Calculated properties

With r2SCAN+rVV10, we obtain for Tl2MnHf2Se6 (space group C2/m) a Tl RMS displacement per axis at 0 K of 0.046 Å, a Mn RMS displacement per axis at 0 K of 0.055 Å, a Hf RMS displacement per axis at 0 K of 0.036 Å and a Se RMS displacement per axis at 0 K of 0.043 Å.